Calculated properties

Within rVV10, SnFBr [P2_1/m] is found to have an electron effective mass m* of 0.29 mₑ.

Within HSE06+D3, HfS2Br2 [C2/m] (+1.5% biaxial strain in the (001) plane) is found to have a computed Eg^dir of 2.616 eV, a strain energy of 3.103 meV per atom and a direction-averaged in-plane stress σip (positive for tension) of 1.300 GPa.